At the r2SCAN level, interstitial B (B_i) diffusion in MoP (P-6m2) (highest saddle point along the three-dimensional migration path, B adjacent to 2 P and 2 Mo) shows a closest B-P contact of 1.88 angstrom, a closest B-Mo contact of 1.95 angstrom, a B offset from the nearest ideal Mo position of 1.62 angstrom and a B hop length of 1.85 angstrom.